Simulation summary

bismuth cobalt oxide Bi2CoO6 (space group P-31m) by r2SCAN+U -> maximum local magnetic moment 2.66 μB, J_s 0.00 T, energy advantage of parallel spin alignment over the best alternative arrangement -10.3 meV per magnetic atom